Calculated properties

HSE06+D3 gives a free-standing 2D crystal of hafnium(IV) sulfide (HfS$_2$) (R$\bar{3}$m) (1L) a calculated smallest direct gap of 3.001 eV and a harmonic mean of the directional hole effective masses of 0.256 m0.
hybrid DFT (HSE06) gives double perovskite lanthanum cobalt manganese oxide (010) (P2$_1$/c) (film 5.4 angstroms in thickness) a maximum site-projected spin moment of 3.334 Bohr magnetons.
hybrid DFT (HSE06) predicts that AgNiS$_2$ (11$\bar{2}$0) (P6$_3$/mmc) (film 8.3 angstroms in thickness) has an E$_{vac}$ − E$_F$ of 5.13 eV.
DFT (PBEsol) predicts that the neutral point defect $\mathrm{V_{F}}$ in AgTeF$_6$ (Fm$\bar{3}$m) (relative to the pure elements, supercell of 32 atoms) has an energy of formation of 1.98 eV.